Computed values

HSE06 gives a Cu dopant on a Zn site (CuZn) in zinc-blende ZnSe [No. 216] (net spin 1 μB at charge 0 and 0 μB at charge -1) a total mass-weighted distortion ΔQ (0/-1) of 2.58 amu^½ Å and a largest shift in atomic position between the relaxed 0 and -1 charge states of 0.10 Å.

HSE06 gives the Si–vacancy complex (SiY–VO) in cubic yttrium oxide (charge 0, spin 1/2, on the Y site with 6 O at a mean 2.28 Å, about C1 symmetry, nucleus: Y with 5 O at 2.14 to 2.36 Å, 3.83 Å from the atom with the most spin) (remark: this charge is never the stable one; the isotropic part lacks core polarization) an yttrium-89 principal hyperfine coupling closest to zero of -9.28 MHz, an intermediate-magnitude principal value of the ⁸⁹Y hyperfine tensor of -9.41 MHz and a largest-magnitude principal component of A(⁸⁹Y) of -13.4 MHz.

HSE06 ΔSCF on r²SCAN geometries gives an O atom (neighbours Ga at 1.86 Å (which has 4 O), In at 2.16 Å (5 O), In at 2.46 Å (6 O); 2.06 Å from the defect) at an O vacancy (charge +2; the missing O was bonded to 2 In and 1 Ga; nearest metals Ga at 2.1 Å, In at 2.4 Å, In at 2.4 Å, In at 3.5 Å and Ga at 3.7 Å) in amorphous In-Ga-Zn oxide (In:Ga:Zn = 3:2:1) (remark: not checked against measurements; a learned potential made the glass; without the cell's charged background, about 0.2 eV higher per unit of positive charge) an oxygen 1s core-level binding energy minus its mean value in the film without defects of 0.12 eV.

ωB97X-D3(BJ) predicts that the first-order saddle point on the gas-phase protolysis pathway from WO₂Cl₂ + CH₃SH to WO₂(CH₃S)Cl + HCl (singlet path) has a breaking tungsten–chlorine bond distance of 2.74 Å, a Mayer bond index of the breaking W···Cl bond of 0.41, a breaking hydrogen–sulfur bond distance of 1.79 Å, a Mayer bond index of the breaking H···S bond of 0.31, an incipient W–S bond distance of 2.43 Å and a Mayer bond order of the forming W-S bond of 0.82.

rev-vdW-DF2//r²SCAN+rVV10 gives the reaction O-H* + SiH2(NEt2)2 → O-SiH2(NEt2)* + HNEt2 (first ligand exchange) on chlorinated α-Al2O3(0001), with 5.1 terminal Cl and 5.1 bridging OH per nm² (1.37 nm² cell) (remark: not checked against measurements) a reactant adsorption energy (negative if bound) of -0.44 eV, a reaction energy from separated reactants to separated products of 0.44 eV, a reaction energy at the most stable site found, from separated reactants to separated products of -0.21 eV, an energy of the adsorbed products relative to the separated reactants, before desorption of 0.14 eV and a desorption energy of the volatile product of 0.31 eV.

B3LYP-D4/C-PCM predicts that the second intermediate in the aqueous cleavage of the Si-Si bond of SiF3-SiH(SiH3)2 (a cluster model of silicon) by water (3 further explicit waters, in pure water, associative path; at this point: adduct) has a silicon–silicon separation along the bond to the leaving group of 2.377 Å.

r²SCAN+rVV10//rev-vdW-DF2 gives the reaction Rh(CH2CHCH2)(CO)2* → Rh(CH2CHCH2)(CO)* + CO* on Si-terminated MnP-type RhSi(011) (axes b < a < c) precovered with 20.2 Rh per nm² (1.58 nm² cell) (remark: the same calculation in rev-vdW-DF2 missed its lab check on clean surfaces' barriers; the surface itself rearranges) an apparent activation energy relative to the gas-phase reactant of -5.03 eV.

rev-vdW-DF2 with spin-orbit coupling gives 1L InS (GaSe type) on polar 1L In₂S₃ (α-In₂Se₃ type) (1×1 on 1×1 cells, the polar layer strained to fit, as the polar layer's dipole switches from away from GaSe-type InS to toward it) (remark: not checked against measurements) a change in the mean electrostatic potential at GaSe-type InS's atoms relative to the polar layer's of 1.323 V.

r²SCAN+rVV10 gives the reaction O-SnCl3* + H2O → O-SnCl2(OH)* + HCl (co-reactant's ligand exchange; following O-H* + SnCl4 → O-SnCl3* + HCl; the grafted Sn is bonded to one O and one OH of the surface) on hydroxylated wurtzite ZnO(0001), with 5.6 bridging OH per nm² (1.08 nm² cell) (remark: the polar slab has an unscreened field; the saddle may be that of another motion) a ΔZPE‡ (transition state minus adsorbed state) of -0.14 eV and a zero-point energy correction to the transition-state energy relative to the separated reactants of -0.01 eV.

transition-state theory with Eckart tunneling on PBE0-D3(BJ)//ωB97X-D3(BJ) (ωB97X-V for some structures) gives the gas-phase ligand exchange WHCl4 + SiH4 → WH2Cl3 + SiH3Cl (remark: not checked against measurements; strong spin-orbit coupling is left out) a log10 of the high-pressure-limit rate constant (cm³ molecule⁻¹ s⁻¹) at 100 °C of -19.2, a log10 of the high-pressure-limit rate constant (cm³ molecule⁻¹ s⁻¹) at 200 °C of -18.0, a log10 of the high-pressure-limit rate constant (cm³ molecule⁻¹ s⁻¹) at 300 °C of -17.2 and a log10 of the high-pressure-limit rate constant (cm³ molecule⁻¹ s⁻¹) at 400 °C of -16.6.

rev-vdW-DF2//r²SCAN+rVV10 gives the reaction P2(g) → P2* (adsorption of a growth species) on clean GaSb(110) (1.58 nm² cell) (remark: not checked against measurements; includes a rearrangement of the surface) an adsorption energy Ead (more negative means stronger binding) of -1.17 eV.

r²SCAN ΔSCF on r²SCAN+rVV10 geometries gives an F atom (bonded to Al of the surface; one of 2 alike) of reacted NF3 (split into N (on Al) and 3 × F (on Al)) on clean (111) surface of aluminum (coverage 0.91 per nm²) (remark: not checked against measurements; other products may be lower) a ΔBE(F 1s) vs. F bonded to N in NF₃(g) (adsorbate-free surface work function Φ added) of -6.40 eV, a F 1s BE shift, initial-state part (adsorbate-free surface WF added, reference: F bonded to N in gas-phase NF₃) of -4.14 eV and an electronic relaxation part of the work-function-corrected fluorine 1s XPS shift vs. F attached to N in NF₃ vapour (Φ of the adsorbate-free surface added) of -2.26 eV.